With ωB97M-V with measured sublimation enthalpies and rev-vdW-DF2's formation energy of the solid, we obtain for the reaction 2 Ni(iPr-amd)2(g) + SiHCl3(g) + 7 H2(g) → Ni2Si(s) + 4 CH3CH(CH3)NCHCH3(g) + 6 C2H4(g) + 3 HCl(g) + 4 NH3(g) (iPr-amd: N,N'-diisopropylacetamidinate) (remark: this method missed its lab check) a reaction enthalpy at 298 K of 2.33 eV.
With r2SCAN, we obtain for grain-boundary Ta in bcc W, S3 (111)[11̄0] symmetric tilt boundary (one segregated atom for every 0.70 nm² of boundary) (remark: this method missed its lab check) a segregation energy from a substitutional site in bulk W (negative if bound) (most stable site) of -0.22 eV.
With PBEsol, we obtain for S migration by the vacancy mechanism in rutile GeO2 (P42/mnm) (path: the lowest for long-range travel, on O's site, paired with a vacancy of O, charge 0) (remark: a rival form or path lies close; not checked against measurements) a lowest principal value of the saddle's elastic dipole less the ground state's orientation average (positive if it expands the crystal) of 13.3 eV, a middle principal value of the saddle's elastic dipole less the ground state's orientation average (positive if it expands the crystal) of 28.5 eV and a highest principal value of the saddle's elastic dipole less the ground state's orientation average (positive if it expands the crystal) of 30.5 eV.
With HSE06-D3(BJ)//r2SCAN+rVV10, we obtain for the reaction SiH2Cl2(g) + H* → SiH2Cl* + HCl(g) (exchange with a surface group; the molecule's Si atom gives one of its own H atoms to the leaving group, and takes the surface's) at a surface Si atom on H-covered 4H-SiC(11-20) (1.07 nm² cell) (remark: not checked against measurements) an adsorption energy before reaction (negative if bound) of -0.42 eV, a reaction energy (from the separated reactants to the separated products) of 0.67 eV, a reaction energy (from the separated reactants to the adsorbed products, before desorption) of 0.38 eV and a desorption energy of the gaseous product of 0.29 eV.
Calculations on a Ga atom (neighbours O at 1.84, 1.86, 1.87 and 2.18 Å; H at 2.05 Å; nearest metal Ga at 2.89 Å; 1.92 Å from the defect) at an O vacancy holding one H (charge 0; as H on metal; the missing O was bonded to 2 In and 2 Ga; nearest metals Ga at 1.9 Å, Ga at 2.1 Å, In at 2.2 Å, In at 2.6 Å and Ga at 3.4 Å) in amorphous indium-gallium oxide (2:1 In:Ga) with HSE06 on r2SCAN geometries (remark: a learned potential made the glass; the structure isn't a minimum in HSE06; it may ionize in a larger cell; this form is never the stable one in HSE06) yield a net s spin on the atom (in its PAW sphere) of 0.016 electrons, a net p spin on the atom (in its PAW sphere) of 0.018 electrons and a net d spin on the atom (in its PAW sphere) of 0.009 electrons.
With binary-encounter-Bethe (BEB) theory on G0W0 levels//ωB97X-D3(BJ), we obtain for gaseous Zr(MeCp) (name: (methylcyclopentadienyl)zirconium) (remark: not checked against measurements; a ground state's spin is unsure) a total electron-impact ionization cross section at 8 eV of 2.29 Å², a total electron-impact ionization cross section at 10 eV of 4.25 Å², a total electron-impact ionization cross section at 12 eV of 6.10 Å², a total electron-impact ionization cross section at 15 eV of 9.00 Å², a total electron-impact ionization cross section at 20 eV of 13.6 Å² and a total electron-impact ionization cross section at 30 eV of 19.3 Å².
With optB86b-vdW on r2SCAN geometries, we obtain for V migration by the vacancy mechanism in Ni3Si (Pm-3m) (on Ni's site, paired with a vacancy of Ni, rich limits set by the pure elements or spontaneous vacancies, ignoring other compounds) (remark: the same calculation in r2SCAN missed its lab check; an upper bound; diffusion in real samples may be far faster) an activation energy of diffusion with equilibrium vacancies (Ni-rich) of 2.41 eV and an activation energy of diffusion with equilibrium vacancies (Si-rich) of 1.81 eV.
Calculations on Y+P co-substituted HfO₂ with the tetragonal P42/nmc structure (cation-site fractions: 6.25% Y, 6.25% P) (fully relaxed Hf₂₈Y₂P₂O₆₄ supercell, one special quasi-random structure) with r2SCAN+rVV10 (remark: not checked against measurements; the tetragonal cell is distorted, and is tetragonal only on average) yield a mean optical permittivity of 4.56.
Calculations on an interstitial gallium atom (Gaᵢ) in tetragonal iridium dioxide (P4₂/mnm) with PBEsol on r2SCAN geometries (remark: not checked against measurements) yield a solution energy (against bulk Ga) of 2.45 eV.
With DD-r2SCAN, we obtain for a beryllium–phosphorus defect pair (Be_Ga–P_N) in wurtzite gallium(III) nitride (P6₃mc) (global-minimum configuration found for each charge state) (remark: not checked against measurements) a relaxation volume (charge +1, Fermi level at the valence band top) of 7.1 Å³, a relaxation volume (charge +1, Fermi level at the conduction band bottom) of 13.1 Å³, a slope of the formation energy with tensile biaxial strain in the (001) plane (charge +1, Fermi level at the valence band top) of -95 meV/%, a slope of the formation energy with tensile strain under uniaxial stress along [100] (charge +1, Fermi level at the valence band top, minimum over orientations) of -145 meV/% and a slope of the formation energy with tensile strain under uniaxial stress along [100] (charge +1, Fermi level at the valence band top, maximum over orientations) of 92 meV/%.
With ωB97M-V//ωB97X-D3(BJ), we obtain for the protolytic elimination of CH₄ from SiCl(CH₃)₃ + HBr to form SiBrCl(CH₃)₂ in the gas phase (remark: this method missed its lab check on activation energies) an activation enthalpy at 298 K (from separated reactants, singlet path) of 142.3 kJ/mol.
With PBEsol ΔSCF on r2SCAN+rVV10 geometries, we obtain for an In atom (in C2H6In; bonded to 2 C, and to 2 O of the surface) of the adsorbed product of the step O-H* + InMe3 → O-InMe2* + CH4 on hydroxylated bixbyite Y2O3(111), with 3.1 bridging OH per nm² (coverage 0.52 per nm²) (remark: its lab check passed, but had no case like this; its calibration, in a metal, may not carry over; the product may have lower forms) a core-level In 3d5/2 binding energy (from the vacuum level of the adsorbate-free surface, calibrated to one measured line) of 448.38 eV.